Compound, Space group, System, Method, DOS_bulk(EF) [states/(eV atom)]
Al3Zr, I4/mmm, D023 structure, PBEsol + non-self-consistent spin-orbit coupling on rescaled r2SCAN geometries, 0.256